- BaRuIrAs₂, (100) surface slab, around 8 angstroms thick, outermost ruthenium swapped out for rhodium: HSEsol theoretical band gap 0.00 eV
- CaLaYAg (P4mm), (110) surface, 7.7 Å film: r²SCAN theoretical band gap 0.00 eV
- (100)-oriented BaIr₄In₆ surface (I4̄2m), thickness t = 10.5 Å: r²SCAN theoretical band gap 0.00 eV
- Ga₂AlPAs₂ (Imm2): GW (G0W0@r2SCAN) theoretical band gap 1.92 eV
- Mg2NiS2O2 (Cmmm): PBEsol+U theoretical band gap 0.00 eV
- (010)-oriented AgTlS surface (Pnma), thickness t = 6.5 Å: GGA-PBEsol theoretical band gap 0.92 eV
- YRhTe (F4̄3m): evGW0@r2SCAN theoretical band gap 0.75 eV
- Hf4CrN4 (I4/m): HSE theoretical band gap 0.00 eV